Calculated properties

* GeN2Zr4 (Cmcm): r²SCAN incompressibility 182 GPa
* FeNiPt (Cmcm): r²SCAN incompressibility 217 GPa
* NaBa5GeBiO2 (Pnnm): HSE06 calculated direct band gap 0.24 eV, density ρ 5.60 g/cc, energy relative to competing phases 27 meV/atom
* BaNb2O5 (Cmmm): r²SCAN calculated electronic band gap 0.00 eV